* Nb6PdAu in Pm-3: r²SCAN+rVV10 mean atomic volume 17.4 Å³/atom
* KCu2S2 in Pnnm: r2SCAN optical transmission window width above the lowest-energy plasmon 0.32 eV, spectral bandwidth of optical hyperbolicity 1.62 eV, CIELAB chroma 38, lightness L* 45, colour coordinate a* 30, color coordinate b* 23
* KZn(SO4)Cl in P-1: r2SCAN net spin moment 0.00 Bohr magnetons per atom
* Cs2LuF5 in Imm2: r2SCAN energy above the convex hull of competing phases 50 meV atom⁻¹
* BaTiSi3O9 in P6_3: r²SCAN+rVV10 net spin moment 0.00 Bohr magnetons per atom
* Ra2IrH4 in I4/mmm: PBEsol mean atomic volume 18.7 Å³/atom
* LaBi2O3 in P-3m1: r²SCAN+rVV10 ρ 8.09 g/cm3, energy above the convex hull of competing phases 67 meV atom⁻¹, crystal binding energy relative to isolated atoms 5.06 eV per atom
* InAlTe2 in I4/mcm: r²SCAN+rVV10 ρ 5.44 g/cm3, energy above the convex hull of competing phases -9 meV atom⁻¹, crystal binding energy relative to isolated atoms 3.30 eV per atom
* Li2HgCl4 in I-42m: LDA formation energy -1.44 eV per atom
* Cs2CaSnO4 in P2/c: r2SCAN mean atomic volume 17.5 Å³/atom
* Cs2WO4 in Pnma: r2SCAN bulk modulus of elasticity 21 GPa, shear modulus G 6 GPa, E 16 GPa
* barium azide (Ba(N3)2) in I422: at 0 K, r²SCAN max. clamped EO coefficient r_ij 0.00 pm/V, clamped n³r along the optimal direction 0.0 pm/V, highest ratio of constant-strain n³r to relative permittivity along the field 0.00 pm/V
* copper(I) selenocyanate (CuSeCN) in P6_3mc: r2SCAN mean atomic volume 19.5 Å³/atom
* zinc blende boron phosphide: r2SCAN electron effective mass m* 0.32 mₑ; vs measured: electron mass = 0.67 m_e (zincblende, 300 K)
* Na2LiCu3N2 in C2/m: r2SCAN mean atomic volume 14.6 Å³/atom
* KCuTe in P6_3/mmc, gap: own, wavelength: 589, thickness: 500: r²SCAN+rVV10 with independent particles and r²SCAN+rVV10's gap ion-clamped dielectric constant within the independent-particle approximation (IPA) 6.96